When Na3MoO3F3 (R3) is calculated with DFT (r2SCAN) (remark: signs depend on the cell's orientation), the second-order NLO tensor element d33 is -2.16 pm/V, the second-order NLO tensor element d31 is -0.55 pm/V, the second-order NLO tensor element d22 is 0.16 pm/V and the second-order NLO tensor element d11 is -0.16 pm/V.

We ran r2SCAN + spin-orbit coupling on holes in BiTeSe3 (P21/m) (remark: The undoped crystal's own electrons and holes change the coefficient by 10 μV/K or more up to 10²¹ per cm³ at 300 K, up to 10²¹ at 600 K and up to 10²¹ at 900 K, and the second set's often at heavier doping and lower temperature too. Those values, of which some even have their sign reversed, hang on the overlap, and on giving electrons and holes the same relaxation time. r2SCAN can close a real gap. HSE06 gives these bands no gap) and found that its Seebeck coefficient α for a doping density of 1e+18/cm³ at 600 K is -2 uV/K, its Seebeck coefficient α for a doping density of 1e+19/cm³ at 600 K is -2 uV/K, its Seebeck coefficient α for a doping density of 1e+20/cm³ at 600 K is -1 uV/K and its Seebeck coefficient α for a doping density of 1e+21/cm³ at 600 K is -1 uV/K.

When conduction electrons in BaSi (Cmcm) is calculated with r2SCAN + spin-orbit coupling (remark: The undoped crystal's own electrons and holes change the coefficient by 10 μV/K or more up to 10²¹ per cm³ at 300 K, up to 10²¹ at 600 K and up to 10²¹ at 900 K, and the second set's often at heavier doping and lower temperature too. Those values hang on the overlap, and on giving electrons and holes the same relaxation time. r2SCAN can close a real gap. HSE06 gives these bands no gap), the Seebeck coefficient α for a doping density of 1e+18/cm³ at 300 K is -3 uV/K, the Seebeck coefficient α for a doping density of 1e+19/cm³ at 300 K is -4 uV/K, the Seebeck coefficient α for a doping density of 1e+20/cm³ at 300 K is -5 uV/K and the Seebeck coefficient α for a doping density of 1e+21/cm³ at 300 K is -11 uV/K.

When BaCoTeO6 (C2) is calculated with r2SCAN+U, the distance between the nearest cobalt and oxygen atoms is 1.85 Å, the distance between the nearest tellurium and oxygen atoms is 1.92 Å and the distance between the nearest barium and oxygen atoms is 2.68 Å.

We ran DFT (r2SCAN) on normal spinel MgIn2S4 and found that its pressure shift rate of the highest-frequency vibrational mode is 6.6 cm-1/GPa, its γi of the highest-frequency mode is 1.35, its minimum mode Grüneisen parameter γ_min (ω ≥ 50 cm-1) is -0.8 and its modulus of volume elasticity is 73 GPa.

When BeCr2O4 (Pnma) (temperature: 600 K) is calculated with r2SCAN+U, the 50% quantile of the κL-weighted phonon frequency distribution is 111 1/cm and the 90% quantile of the κL-weighted phonon frequency distribution is 245 1/cm.

When Ti 2p3/2 core-level photoemission in AlB2-type TiB2 is calculated with hybrid DFT (HSE06), the Fermi-level-referenced binding energy (BE) is 454.44 eV.

We ran r2SCAN + spin-orbit coupling on hole transport in CaGa2Se2S2 (Cccm) and found that its Seebeck coefficient α for a doping density of 1e+18/cm³ at 600 K is 632 uV/K, its Seebeck coefficient α for a doping density of 1e+19/cm³ at 600 K is 434 uV/K, its Seebeck coefficient α for a doping density of 1e+20/cm³ at 600 K is 242 uV/K and its Seebeck coefficient α for a doping density of 1e+21/cm³ at 600 K is 87 uV/K.

When electrons in Sb3SeS3 (P-1) is calculated with r2SCAN + spin-orbit coupling (remark: The undoped crystal's own electrons and holes change the coefficient by 10 μV/K or more up to 10²¹ per cm³ at 300 K, up to 10²¹ at 600 K and up to 10²¹ at 900 K, and the second set's often at heavier doping and lower temperature too. Those values, of which some even have their sign reversed, hang on the overlap, and on giving electrons and holes the same relaxation time. r2SCAN can close a real gap. HSE06 gives these bands no gap), the Seebeck coefficient α for a doping density of 1e+18/cm³ at 300 K is -1 uV/K, the Seebeck coefficient α for a doping density of 1e+19/cm³ at 300 K is -1 uV/K, the Seebeck coefficient α for a doping density of 1e+20/cm³ at 300 K is 0 uV/K and the Seebeck coefficient α for a doping density of 1e+21/cm³ at 300 K is 0 uV/K.

We ran r2SCAN+U on BiMgCo3O8 (R-3m) and found that its root mean square atomic displacement (Bi, ∥ c, 298 K) is 0.048 Å, its root-mean-square displacement of bismuth perpendicular to the c axis at 298 K is 0.066 Å, its root mean square atomic displacement (Mg, ∥ c, 298 K) is 0.096 Å, its root-mean-square displacement of magnesium perpendicular to the c axis at 298 K is 0.062 Å, its root mean square atomic displacement (Co, ∥ c, 298 K) is 0.058 Å and its root-mean-square displacement of cobalt perpendicular to the c axis at 298 K is 0.051 Å.

We ran r2SCAN + spin-orbit coupling on hole transport in cubic antiperovskite Ca3AsN (remark: The undoped crystal's own electrons and holes change the coefficient by 10 μV/K or more up to 10¹⁸ per cm³ at 900 K, and the second set's often at heavier doping and lower temperature too. Those values hang on the gap, and on giving electrons and holes the same relaxation time. r2SCAN usually makes a gap too narrow. HSE06 gives these bands a gap of 1.44 eV) and found that its (S²σ/τ)_max at T = 300 K subject to abs(S) ≥ 100 μV/K is 4.5 ×10¹⁰ W/(m K² s).

We ran r2SCAN+rVV10 on LiBa2GaS4 (P21/m) and found that its rms vibrational amplitude of lithium along a single axis at T = 0 K is 0.091 Å, its rms vibrational amplitude of barium along a single axis at T = 0 K is 0.042 Å, its rms vibrational amplitude of gallium along a single axis at T = 0 K is 0.043 Å and its rms vibrational amplitude of sulfur along a single axis at T = 0 K is 0.058 Å.